First-principles data

When a substitutional Mg impurity at the Al site (Mg_{Al}) in α-aluminum oxide (charge +1, spin 1, about C1 symmetry, nucleus: Al with 6 O at 1.82 to 1.98 Å, 1.87 Å from the atom with the most spin) is calculated with PBEsol on HSE06 geometries, the quadrupole coupling eQVzz/h of ²⁷Al is -2.34 MHz and the net spin on the atom (in its Voronoi cell) is -0.004 electrons.

When the second intermediate in the aqueous cleavage of the B-O bond of B(OH)2-OSi(OH)3 (a cluster model of borosilicate glass) by NH2OH (by its O) (3 further explicit waters, etchant at 1 mol/L, associative path; at this point: adduct) is calculated with ωB97M-V/SMD//B3LYP-D4, the B-O Wiberg bond order (bond to the leaving group) is 0.51, the intrinsic atomic orbital charge on the central B is 0.89 e and the intrinsic atomic orbital charge on the leaving O is -0.79 e.

We ran ωB97M-V//r²SCAN+rVV10 with a CCSD(T) cluster correction on the reaction Ge2H6(g) + H* → GeH3* + GeH4(g) (exchange with a surface group; the molecule's Ge atom gives one of its own H atoms to the leaving group, and takes the surface's) at a surface Si atom on Si(001)-(2×1):H at an in-plane strain of +1.5% (slab model with a 2.44 nm² lateral cell) (remark: not checked against measurements) and found that its activation barrier (from the adsorbed state) is 1.84 eV, its transition-state energy (relative to the separated reactants) is 1.33 eV, its reverse barrier (from the adsorbed products) is 1.81 eV and its overall barrier (largest rise from any state to a later one, desorption included) is 1.84 eV.

We ran r2SCAN on a Zn atom (bonded to 3 O; 3.13 Å from the defect) at an O vacancy (charge +2; the missing O was bonded to 1 Ga and 3 Zn; nearest metals Ga at 2.3 Å, Zn at 2.6 Å, Zn at 3.1 Å, Zn at 3.5 Å and Ga at 3.6 Å) in amorphous InGaZnO4 of low density (5.53 g/cm³) (remark: such values missed their lab check; a learned potential made the glass) and found that its quadrupole coupling C_Q of ⁶⁷Zn is 49.0 MHz and its field-gradient asymmetry η is 0.86.

We ran vdW-DF2 on CF2 on NH-covered TiN(111) (θ = 1 ML NH, next-layer N sites) (molecular adsorption, coverage 1.08 nm⁻²) (remark: not checked against measurements; an idealized termination; at best metastable, as a reacted form is lower in r2SCAN+rVV10) and found that its adsorption energy (negative if bound) is -0.88 eV.

When the cleavage of the Zr–O bond by H2O2 (O–O bond retained) in water for the Zr(OH)2F-OZr(OH)3 cluster model of ZrO2 (3 additional explicit waters, etchant concentration 1 mol/L, via initial coordination of the entering group to the metal) is calculated with ωB97M-V/SMD//B3LYP-D4 (remark: this method missed its lab check; a lower path may exist; the metal has fewer neighbors than in many solids, so may react far more easily than its film; the metal may hold too few waters; ωB97M-V's barriers on metals are below measured ones; forms with a further bridge, which can be much lower, were left out), the Gibbs energy barrier at 25 °C (largest rise from the reactants or any minimum reached first, even off the path) is 96.3 kJ/mol and the log10 of the Eyring rate per bond in s⁻¹ (25 °C, 1 mol/L of etchant) is -4.1.

When an O atom (bonded to 4 Al at 1.77 to 2.11 Å; 4.1 Å from the defect's centre; 4.5 Å into the amorphous Al2O3 from the interface) at an O vacancy (charge +2; 0.4 Å into the amorphous Al2O3 from the interface) in a stack of a-Al2O3/a-InGaZnO4 stack is calculated with PBEsol ΔSCF on HSE06 geometries (remark: atoms' shifts narrowly missed their lab check; one small model of the interface; includes a wider rearrangement of the stack; atoms move off their sites; the band offset between the layers probably has the wrong sign), the core-level O 1s binding-energy shift (relative to the mean line inside the amorphous InGaZnO4 without the defect) is 1.30 eV, the initial-state part of the O 1s shift (relative to the mean line inside the amorphous InGaZnO4 without the defect) is -0.01 eV and the final-state (screening) part of the O 1s shift (relative to the mean line inside the amorphous InGaZnO4 without the defect) is 1.31 eV.

We ran LAK on r²SCAN geometries on an O atom (bonded to 1 In and 3 Zn; 3.90 Å from the defect) at an O vacancy (charge +2; the missing O was bonded to 3 In and 1 Ga; nearest metals In at 2.0 Å, In at 2.4 Å, In at 2.7 Å, Ga at 2.9 Å and In at 3.2 Å) in a-In–Ga–Zn–O with cation ratio In:Ga:Zn = 4:2:3 (remark: such values missed their lab check; a learned potential made the glass) and found that its quadrupole coupling C_Q of ¹⁷O is -2.11 MHz.

We ran r²SCAN+rVV10 on the reaction Ti-O + HF → Ti-F + H-O of one molecule with one Ti-O bond in amorphous TiO2 (mean over 3 typical bonds) (remark: this method missed its lab check on reaction energies; a learned potential made the glass; the search is unsure in glasses with a metal; many such bonds gave no path; at some sites the attacked bond doesn't fully break) and found that its reaction energy (from the free gas and the empty glass, negative if favourable) is -0.08 eV.

We ran r2SCAN on one impact of a neutral 6.8 eV Xe atom on bare Pt(111) (incident at 45° from the normal, on a line that passes 1.09 Å from Pt at the top and 1.00 Å from Pt at the top, slab at 0 K, at the moment of the greatest force on the projectile) (remark: not checked against measurements; one trajectory, not a mean) and found that its potential energy (relative to the slab at rest and the projectile far away) is 3.09 eV.

When skutterudite-type nickel triphosphide is calculated with rev-vdW-DF2 (remark: not checked against measurements), the harmonic free energy of formation at 200 °C (from solid Ni and black phosphorus) is -0.312 eV/atom, the harmonic free energy of formation at 300 °C (from solid Ni and black phosphorus) is -0.309 eV/atom and the harmonic free energy of formation at 400 °C (from solid Ni and black phosphorus) is -0.306 eV/atom.

We ran r²SCAN + T-matrix and Boltzmann transport on a substitutional Zn impurity at the C site (Zn_{C}) in 4H-silicon carbide (4H polytype, 1×10²⁰ cm⁻³ neutral defects on hexagonal C sites, 2 unpaired electrons each) (remark: this method missed its lab check; leaves out scattering by the defect's spin or reorientation) and found that its mean phonon-defect scattering rate from the mass change alone (2 THz) is 0.29 ns⁻¹, its mean phonon-defect scattering rate from the mass change alone (3 THz) is 1.8 ns⁻¹, its mean phonon-defect scattering rate from the mass change alone (4 THz) is 7.8 ns⁻¹, its mean phonon-defect scattering rate from the mass change alone (6 THz) is 120 ns⁻¹, its mean phonon-defect scattering rate from the mass change alone (8 THz) is 120 ns⁻¹ and its mean phonon-defect scattering rate from the mass change alone (12 THz) is 57 ns⁻¹.